Calculations on the Si(Al)-V(N) associate in wurtzite aluminum nitride (P63mc) (charge +1, spin 1/2, about Cs symmetry, nucleus: Al with 3 N at 1.88 to 1.90 Å, 3.19 Å from the atom with the most spin, mean of 2 alike) with PBEsol on HSE06 geometries (remark: the isotropic part lacks core polarization) yield an isotropic ²⁷Al hyperfine coupling a of 91.8 MHz and an axial ²⁷Al hyperfine coupling b (A∥ = a + 2b) of 7.30 MHz.